tetragonal Cu<sub>3</sub>Pt in #129, -1.2% biaxial strain in the (001) plane
functional: TM
density of states N(E) averaged over approximately E<sub>F</sub> ± 0.2 eV: 0.507 states/eV per atom